1. Na3La2(BO3)3 [Amm2]: r2SCAN shifted to the HSE06 gap direct absorption onset at α = 1 μm⁻¹ 6.00 eV, computed absorption onset energy minus bandgap 0.52 eV, direct absorption onset at α = 10 μm⁻¹ 6.83 eV, α_direct at λ = 589 nm 0.00 per μm, theoretical maximum power conversion efficiency of a 0.5 μm thick solar cell from direct absorption 0.0 %